Formula, Space group, Functional, Result
Nb₅Se₂, I4/mmm, r2SCAN+rVV10, magnetic moment 0.00 Bohr magnetons per atom
FeSi-type ruthenium monosilicide, -, DFT (r2SCAN), "phononic thermal conductivity κph parallel to the crystallographic a axis at room temperature from the BTE at the r2SCAN level 15.96 W/mK; b-axis lattice thermal conductivity at room temperature from the Boltzmann transport equation with r2SCAN 15.96 W/mK; κL along c at room temperature (r2SCAN-BTE) 15.96 W/mK; thermal-conductivity-weighted median phonon mean free path at room temperature from r2SCAN BTE calculations 72.3 nm; average LTC at room temperature excluding isotope scattering, from r2SCAN Boltzmann transport calculations 16.62 W/mK; four-phonon scattering fraction for heat-carrying modes at room temperature from the Boltzmann transport equation with r2SCAN 3.5 %"
Hf₅Si₃N, P6₃/mcm, DFT (r2SCAN), density 11.32 g/cm3; energy relative to the most stable decomposition products -16 meV/atom; E_coh per atom 6.77 eV atom⁻¹; electronic density of states at the Fermi level N(EF) 0.30 per eV per atom
Dy12Ge5S28, P1, hybrid DFT (HSE06), mean atomic volume 21.3 Å³/atom